First-principles data

Compound  Symmetry  System  Functional  Remark  Result
Zr2CoP  P21/m  -  r²SCAN+rVV10  -  shear elastic modulus 89 GPa; elastic modulus 223 GPa
potassium silver zirconium sulfide (KAgZrS₃)  P2₁/m, monoclinic  neutral sulfur vacancy, under sulfur-rich conditions  r²SCAN+rVV10  -  energy of formation 1.89 eV
lanthanum silver silicide (La₂AgSi₃)  Fmmm, orthorhombic  -  r2SCAN meta-GGA  -  crystallographic density Dx 5.75 g cm⁻³; formation energy ΔEcp relative to the most competing phases -42 meV/atom; E_coh 4.87 eV/atom; density of states at the Fermi energy 0.27 per eV per atom
UCoSn  P-62m  (11-21) surface  r2SCAN meta-GGA  on the UCo side of (11−21), with the saddle 0.18 eV below the gas  r²SCAN barrier height Eb for dissociative chemisorption of gaseous NH₃ 0.00 eV